Simulation summary

According to HSE06, a (1 0 0)-oriented surface of FrLiPo (P4/nmm, no. 129) (thickness t = 10.3 Å) has a conduction band minimum below the vacuum level of 2.14 eV. According to vdW-DF, P substituting for S (site 1 of 7) in Hf3ZrS7Se (P3m1) (1 in 28) (remark: doubtful: it includes the strain energy of another functional's geometry) has an energy of substitution of 2.84 eV.